r²SCAN+rVV10 predicts that the band of the bend of NH bonded to two Si (the higher in wavenumber of 2 such; one mode per cell) at the reacting site after the step Ru(chd)(CO)3 → Ru(chd)(CO)2* + CO (chd = 1,3-cyclohexadiene) on β-Si3N4(0001) covered with NH2 (6.0 nm⁻²) and NH (6.0 nm⁻²) (1.5 nm² surface cell) (remark: not checked against measurements; the product may have lower forms) has an out-of-plane IR intensity per cell of 7.6 km/mol.
RPBE on r²SCAN geometries predicts that nickel diffusion via vacancies in NbSi2 (No. 180) (on the Nb sublattice, in a pair with one Nb vacancy) (remark: not checked against measurements; an upper bound; activation energies built on it missed their lab check) has a diffusion barrier along [001] of 4.34 eV, an E_m (3D), upper bound of 4.50 eV and a highest transition-state energy among the impurity hops, referenced to the ground-state impurity–vacancy complex of 2.43 eV.
HSE06 on r²SCAN geometries predicts that 4H-SiC (P63mc) with Pb on 6.25% of the Si sites (3.0×10²¹ cm⁻³) (periodic array of neutral dopants, site beside 4 C (hexagonal), at the undoped r2SCAN lattice, site symmetry 3m, no spin-orbit coupling) (remark: not checked against measurements) has a calculated band gap of the pristine host of 3.137 eV.
ωB97X-D3(BJ) predicts that the transition state of the gas-phase silylation RhCl(PF3)2 + SiHCl3 → Rh(SiCl3)(PF3)2 + HCl (singlet path, step 1 of 2) has a scissile Rh–Cl bond distance of 2.31 angstrom, a Mayer bond order of the Rh–Cl bond broken in the reaction of 0.79, a scissile H–Si bond distance of 2.04 angstrom, a Mayer bond order of the H–Si bond broken in the reaction of 0.25, a r(Rh–Si) for the bond made in the reaction of 2.30 angstrom and a Mayer bond order (MBO) of the Rh–Si bond created during the reaction of 0.82.
r²SCAN molecular dynamics gives one impact of a neutral 5 eV H atom on (100)-oriented silicon with 13.5 × 10¹⁴ fluorine atoms/cm² added to its bare p(2×2) asymmetric-dimer surface (normally incident, aim offset 0.1 Å from the highest Si atom, line passing F (0.8 Å above the top) at 1.30 Å and F (0.6 Å above the top) at 1.50 Å, slab 0 K, depth origin at the host's highest atom, increasing downward, negative above) (remark: one trajectory, not a mean) a r(projectile–nearest atom) at t = 12.7 fs of 1.97 angstrom, a r(projectile–nearest atom) at t = 14.8 fs of 2.45 angstrom, a r(projectile–nearest atom) at t = 16.9 fs of 2.35 angstrom, a r(projectile–nearest atom) at t = 19.1 fs of 2.42 angstrom, a r(projectile–nearest atom) at t = 21.2 fs of 2.65 angstrom and a r(projectile–nearest atom) at t = 23.4 fs of 2.99 angstrom.
DFT-r2SCAN gives InAlP2 (P-4m2) with S on 1.56% of the P sites (3.4×10²⁰ cm⁻³) (ordered alloy, periodic array of neutral dopants, at the undoped r2SCAN lattice, no spin-orbit coupling) (remark: not checked against measurements) an electron–dopant coupling strength (RMS matrix element × cell volume, Δk = 1.11 Å⁻¹, 0.14 eV from the CB edge) of 98 eV Å³.
HSE06 ΔSCF gives an N atom (bonded to 4 Ga at 1.88 to 2.10 Å; 2.5 Å from the defect's centre; 3.6 Å into the GaN from the interface at the Ga face (0001) of GaN) at a Ga vacancy (charge -3; 6.1 Å into the GaN from the interface at the Ga face (0001) of GaN) in a stack of Al2O3 on (0001) GaN (remark: atoms' shifts narrowly missed their lab check; one small model of the interface; the glass has partly ordered; not converged with the cell's size) a ΔE_B(N 1s) with respect to the mean E_B inside the GaN without the defect of -1.67 eV.
ωB97M-V/C-PCM//B3LYP-D4 gives the aqueous cleavage of the Si-Si bond of Si(OH)3-Si(SiH3)3 (a cluster model of silicon) by F⁻ (3 further explicit waters, etchant at 1 mol/L, associative path) (remark: this method missed its lab check; the change with temperature is unreliable) a log10(k_Eyring/s⁻¹) per bond at 80 °C with 1 mol/L etchant of 5.2.